crystal  symmetry  system  method  remark  result
Ni₃Al₄  No. 12  (110)-oriented surface, 7.2 Å slab  PBEsol  -  work function 4.16 eV
Ge₂N₂O  No. 36  (010)-oriented surface, 5.8 Å slab  HSE06@PBE  -  IP 7.28 eV
As₂Se₃  No. 12  2D slab, number of layers: 2  PBE+D3(BJ)  -  IP 5.13 eV
Li₂NbBiO₆  No. 146  Mo at the Bi position (Mo_Bi), 1 out of 4  PBE  doubtful: it includes the strain energy of another functional's geometry  ΔE_sub -5.50 eV
Hf₃ZrTi₂N₆  No. 2  neutral Ti-on-Hf antisite (Ti_Hf) (site 1 of 2), simulation box of 24 atoms  r2SCAN  -  mean density of states in a window of roughly ±0.4 eV centred on E_F 0.384 states/eV per atom
Al₆As₅P  No. 8  -  PET-OMat-S (machine-learned potential)  -  E_form -0.50 eV/atom
BaNiS₂  No. 129  (100)-oriented surface, 8.7 Å slab  PBEsol  doubtful  mean density of states in a window of roughly ±0.2 eV centred on E_F 0.683 states/eV per atom
CsYZnTe₃  No. 63  -  PET-MAD-S 1.6 (machine-learned potential)  -  E_form -1.35 eV/atom
TaPt3SSe7  P3m1  neutral Pt vacancy (site 3 of 3), 36-atom cell  PBE  -  mean density of states in a window of roughly ±0.4 eV centred on E_F 0.471 states/eV per atom
moissanite-6H (SiC)  -  P at the Si position (P_Si) (site 1 of 3), 1 out of 24  PBEsol  -  ΔE_sub 1.65 eV
Au₂AgSn  No. 187  (112̄0)-oriented surface, 8.3 Å slab  LDA  -  mean density of states in a window of roughly ±0.2 eV centred on E_F 0.319 states/eV per atom
HfNbCN  R3m  (11-20) surface, 4.8 Å film  PBE  -  ⟨d_NN⟩ 2.163 angstrom; extent of the slab's atomic coordinates along the surface normal 3.254 angstrom; shortest nearest-neighbor distance 2.116 angstrom
Sc₂InAlN₄  No. 156  (112̄0)-oriented surface, 6.9 Å slab  PBE  -  IP 4.46 eV
SrGaAl2Si  P-3m1  Au substituting for Ga, 1 in 8  PBEsol  -  mean density of states in a window of roughly ±0.4 eV centred on E_F 0.342 states/eV per atom
W₂MoSi₆  No. 12  (100)-oriented surface, 17.8 Å slab  SevenNet-0 (machine-learned potential)  -  surface energy γ 1.73 J m-2
Si₃GeO₈  No. 5  Al at the Si position (Al_Si) (site 1 of 2), 1 out of 12  SevenNet-0 (machine-learned potential)  -  ΔE_sub 1.55 eV